Calculated properties

| Compound | Symmetry | System | Functional | Remark | Result |
|---|---|---|---|---|---|
| monoclinic HfSm2N3 (131) | C2/c, #15 | - | DFT-r2SCAN | on (131), N next to Hf, H to Hf, N and Sm | r²SCAN barrier height ΔE‡ for dissociating adsorbed NH3 0.33 eV; NH3 dissociation TS energy (r2SCAN) -0.49 eV |
| LiCa2Si3 | P6/mmm | (10-11) surface | DFT-r2SCAN | on (10−11), N nearest to Ca, H to Si | r²SCAN barrier height ΔE‡ for dissociating adsorbed NH3 0.64 eV; NH3 dissociation TS energy (r2SCAN) -0.38 eV |
| orthorhombic AgCa3Si3 (001) | Imm2, #44 | - | DFT-r2SCAN | on the second side of (001), N next to Ca, H to Ca and Si | r²SCAN barrier height ΔE‡ for dissociating adsorbed NH3 0.73 eV; r2SCAN NH3(g) dissociative chemisorption barrier 0.01 eV; final-state energy for NH3 dissociation onto adjacent sites (r2SCAN) -0.96 eV; NH3 dissociation TS energy (r2SCAN) 0.01 eV |
| CaY4GaS4 | I4/m | (001) surface | DFT-r2SCAN | on (001), N next to Y, H to Ga and Y | r²SCAN barrier height ΔE‡ for dissociating adsorbed NH3 0.87 eV; NH3 dissociation TS energy (r2SCAN) -0.09 eV |
| CrB-type NbB (111) | Cmcm, #63 | - | DFT-r2SCAN | on (111), nearest to Nb | r²SCAN barrier height ΔE‡ for dissociating adsorbed NH3 0.92 eV; NH3 dissociation TS energy (r2SCAN) -0.31 eV |
| CaYGa2As3 | P3m1 | (11-20) surface | DFT-r2SCAN | on (11−20), N next to Ca and Y, H to As and Ca | r²SCAN barrier height ΔE‡ for dissociating adsorbed NH3 0.73 eV; NH3 dissociation TS energy (r2SCAN) -0.45 eV |
| tetragonal GaFe14Si (001) | P4/mmm, #123 | - | DFT-r2SCAN | on the Fe side of (001), next to Fe | r²SCAN barrier height ΔE‡ for dissociating adsorbed NH3 0.79 eV; r2SCAN NH3(g) dissociative chemisorption barrier 0.03 eV; final-state energy for NH3 dissociation onto adjacent sites (r2SCAN) -1.31 eV; NH3 dissociation TS energy (r2SCAN) 0.03 eV |
| orthorhombic Sn2CdNiYb2 (011) | Pmc2_1, #26 | - | DFT-r2SCAN | on the Yb2NiSn side of (011), N next to Yb, H to Ni and Yb | r²SCAN barrier height ΔE‡ for dissociating adsorbed NH3 0.68 eV; NH3 dissociation TS energy (r2SCAN) -0.32 eV; final-state energy for NH3 dissociation onto adjacent sites (r2SCAN) -1.43 eV |
| cubic TlNi4Ho (100) | F-43m, #216 | - | DFT-r2SCAN | on (100), N next to Ho, H to Ho and Ni | r²SCAN barrier height ΔE‡ for dissociating adsorbed NH3 0.76 eV; NH3 dissociation TS energy (r2SCAN) -0.29 eV; final-state energy for NH3 dissociation onto adjacent sites (r2SCAN) -1.03 eV |
| Sc2AsS | I41/amd | (001) surface | DFT-r2SCAN | on (001), N next to Sc, H to As and Sc | r²SCAN barrier height ΔE‡ for dissociating adsorbed NH3 1.61 eV; r2SCAN NH3(g) dissociative chemisorption barrier 0.78 eV; final-state energy for NH3 dissociation onto adjacent sites (r2SCAN) 0.68 eV; NH3 dissociation TS energy (r2SCAN) 0.78 eV |
| BeAl4As4Te | Imm2 | (100) surface | DFT-r2SCAN | on (100), N next to Al, H to As | r²SCAN barrier height ΔE‡ for dissociating adsorbed NH3 1.00 eV; NH3 dissociation TS energy (r2SCAN) -0.68 eV; final-state energy for NH3 dissociation onto adjacent sites (r2SCAN) -0.99 eV |
| monoclinic TaNd3N4 (221) | C2/c, #15 | - | DFT-r2SCAN | on (221), N next to Nd, H to N and Nd | r²SCAN barrier height ΔE‡ for dissociating adsorbed NH3 0.40 eV; NH3 dissociation TS energy (r2SCAN) -0.33 eV |
| tetragonal TiEuO3 (100) | I4/mcm, #140 | - | DFT-r2SCAN | on (100), N next to Eu and Ti, H to O | r²SCAN barrier height ΔE‡ for dissociating adsorbed NH3 0.47 eV; NH3 dissociation TS energy (r2SCAN) -0.59 eV |
| rhombohedral AlFe4Si3 (10-11) | R3, #146 | - | DFT-r2SCAN | on the FeAl side of (10−11), N next to Al and Fe, H to Fe | r²SCAN barrier height ΔE‡ for dissociating adsorbed NH3 0.81 eV; NH3 dissociation TS energy (r2SCAN) -0.09 eV |
| Ba4Zn2O | P4/mmm | (001) surface | DFT-r2SCAN | on the BaO side of (001), N next to Ba, H to Ba and O | r²SCAN barrier height ΔE‡ for dissociating adsorbed NH3 0.26 eV; NH3 dissociation TS energy (r2SCAN) -0.31 eV |
| NiAs-type ScTe (10-10) | - | - | DFT-r2SCAN | on (10−10), next to Sc | r²SCAN barrier height ΔE‡ for dissociating adsorbed NH3 1.20 eV; r2SCAN NH3(g) dissociative chemisorption barrier 0.13 eV; final-state energy for NH3 dissociation onto adjacent sites (r2SCAN) -1.29 eV; NH3 dissociation TS energy (r2SCAN) 0.13 eV |